Calculated properties

| formula | space group | case | functional | remark | lowest resonant phonon-scattering frequency, sharp or broad, from the scattering phase shifts [THz] |
|---|---|---|---|---|---|
| ZnInGaO4 | R3m | Au on Ga's site, ordered model, neutral | PBEsol (partly with r²SCAN force constants) + T-matrix | not checked against measurements; the real, disordered material conducts heat much less well | 1.3 |
| 4H-SiC | - | rhodium replacing carbon, 4H phase, carbon k position, net charge +1 on the defect | r²SCAN + T-matrix | not checked against measurements; the defect's scattering is probably a little low; a charged defect's resonance can depend on the cell's size | 2.3 |
| C | Fd-3m | magnesium in an interstitial position, neutral charge state | r²SCAN + T-matrix | not checked against measurements | 8.2 |
| bixbyite In2O3 | Ia-3 | Pd on In's site, S6-symmetric In site, charge +1 | r²SCAN + T-matrix | not checked against measurements; the defect's scattering is probably a little low; a charged defect's resonance can depend on the cell's size | 4.0 |
| zinc-blende Ge0.5Si0.5 | F-43m | tantalum replacing silicon, ordered supercell, defect charge +1, Ta displaced from the lattice site, akin to a vacancy–interstitial complex | PBEsol (partly with r²SCAN force constants) + T-matrix | not checked against measurements; from a small supercell, whose images affect the defect strongly; the real, disordered material conducts heat much less well; the force constants are rough | 1.5 |
| α-Ga2O3 | R-3c | arsenic replacing oxygen, q = +5, off-site relaxation to a geometry resembling As_i + neighboring vacancy | r²SCAN + T-matrix | not checked against measurements; the defect's scattering is probably a little low; a charged defect's resonance can depend on the cell's size; rough, as a distortion around the defect is nearly unstable | 1.6 |
| beta-Si3N4 | - | arsenic replacing nitrogen, charge-neutral, N site (Wyckoff 6h), off-center As in the optimized geometry | HSE06 (partly with r²SCAN force constants) + T-matrix | not checked against measurements; this method makes the pure crystal's conductivity far too high | 3.4 |
| BN | F-43m | fluorine in an interstitial position, charge state -1 | r²SCAN + T-matrix | not checked against measurements; the defect's scattering is probably a little low; a charged defect's resonance can depend on the cell's size | 7.9 |
| diamond-cubic Ge | - | substitutional yttrium, defect charge +1, Y relaxes away from the ideal site | r²SCAN + T-matrix | not checked against measurements; rough, as an atom is too loosely held to be harmonic; sensitive to a small gap between the defect's levels | 0.90 |